4H-SiC, Sc_Si-Ga_Si pair, 4H polytype, charge -1, spin 1/2, on the hexagonal site of Si and the quasi-cubic site of Si, about Cs symmetry, nucleus: Si with 4 C at 1.83 to 1.88 Å, 1.83 Å from the atom with the most spin, mean of 2 alike
functional: PBEsol on HSE06 geometries
spin-up minus spin-down electron count in the atom's Voronoi cell: 0.007 electrons

wurtzite ZnO with Be on 8.33% of the cation sites, (0001) film at +2% biaxial strain, one quasi-random Zn44Be4O48 cell, uniform polarization reversal through the layered hexagonal structure
functional: r²SCAN
remark: not checked against measurements
polarization reversal barrier: 162.8 meV per formula unit
energy of the switched state relative to the initial state, with the dopant sites unchanged: 0.0 meV per formula unit
c-axis spontaneous polarization, half the polarization change on switching: 79.2 μC/cm2

non-polar orthorhombic (Pbcn) Hf0.5Zr0.5O2 with C on 3.12% of the anion sites and compensating vacancies on 3.12% of the O sites, unstressed, disorder represented by a single Hf16Zr16C2O60 quasirandom cell
functional: r2SCAN+rVV10
cell volume divided by the number of cation sites: 36.33 Å³

β-Si3N4(0001) with 6.0 NH2 and 6.0 NH per nm², band of the antisymmetric N-H stretch of NH2 bonded to Si (one mode per cell) at the reacting site after the step N-H* + HfBr4 → N-HfBr3* + HBr, 1.5 nm² cell
functional: r2SCAN+rVV10
remark: such values missed their lab check in r2SCAN+rVV10; the product may have lower forms
harmonic wavenumber: 3588 cm-1
Morse estimate of the anharmonic vibrational wave number: 3430 cm-1
harmonic frequency of the deuterated isotopologue (D replacing H): 2644 cm-1

α-Al2O3, point defect Hf_i, ground-state configuration along the migration path
functional: GGA-PBEsol
remark: not checked against measurements
lowest of the three principal elastic dipole components, charge +2, Fermi level pinned to the VBM (positive = lattice dilation): 34.1 eV
intermediate principal value of the elastic dipole tensor (positive = expansive) for charge state +2, Fermi level at the VBM: 34.1 eV
highest principal component of the elastic dipole tensor, P_max (charge state +2, Fermi level at the valence band maximum, positive for expansion of the host): 57.1 eV

Si3Ge in the P-4m2 structure with 12.5% Tl occupancy of the Ge sublattice (1.5×10²¹ cm⁻³), ordered alloy supercell, periodic charge-neutral doping, pristine r2SCAN lattice constants, SOC not included
functional: TASK on r2SCAN geometries
remark: not checked against measurements
depth of the Fermi level below the VBM (pristine host, same hole density, compensating jellium): 0.478 eV

β-Ga2O3, point defect Pd_Ga, charge -1, spin 1, on the Ga site with 6 O at a mean 2.00 Å, about Cs symmetry, nucleus: O with 2 Ga at 1.79 Å and 1 Pd at 2.12 Å, 2.12 Å from the atom with the most spin
functional: HSE
principal component of A(¹⁷O) with the smallest absolute value: -41.5 MHz
¹⁷O A-tensor eigenvalue of intermediate magnitude: -41.6 MHz
¹⁷O HFC principal value A_ii (greatest in magnitude): -59.4 MHz
core spin-polarisation contribution to A_iso(¹⁷O): 3.74 MHz

Be-doped polar orthorhombic HfO2 (Pca2₁) with Be on 3.12% of cation sites and charge-compensating vacancies on 1.56% of O sites, (111) layer under equibiaxial strain of -2%, one Hf31BeO63 special quasi-random cell, domain-wall-free switching with interchange of spacer and polar sublayers
functional: r2SCAN+rVV10
mean anion displacement relative to the cations: 0.531 angstrom
average dynamical charge per anion along the switching path: -1.99 e